Compound; Symmetry; Functional; Result
K2H2S; I4/mmm; r²SCAN; "density-of-states mass of conduction electrons 1.3 m0; electron effective density of states (Nc) at 300 K 3.7e+19 cm⁻³; E_CB2 − E_CB1 1.64 eV; hole effective mass m_p* 4.0 m0; hole DOS mass m_dh 6.4 m0; effective density of states in the valence band at 300 K 4.1e+20 cm⁻³"
Rb6O5PCl; F-43m; r²SCAN; "density-of-states mass of conduction electrons 0.47 m0; electron effective density of states (Nc) at 300 K 8.1e+18 cm⁻³; E_CB2 − E_CB1 1.63 eV; hole effective mass m_p* 24 m0; hole DOS mass m_dh 37 m0; effective density of states in the valence band at 300 K 5.7e+21 cm⁻³"
PtSrSeO6; P312; r²SCAN; "density-of-states mass of conduction electrons 3.6 m0; electron effective density of states (Nc) at 300 K 1.7e+20 cm⁻³; E_CB2 − E_CB1 0.57 eV; hole effective mass m_p* 7.4 m0; hole DOS mass m_dh 12 m0; effective density of states in the valence band at 300 K 1e+21 cm⁻³"
IrZn2CuO6; P2_1/c; r²SCAN; "density-of-states mass of conduction electrons 5.5 m0; electron effective density of states (Nc) at 300 K 3.2e+20 cm⁻³; E(next same-spin CB) − E(lowest CB) 0.00 eV; hole effective mass m_p* 2.8 m0; hole DOS mass m_dh 3.1 m0; effective density of states in the valence band at 300 K 1.4e+20 cm⁻³"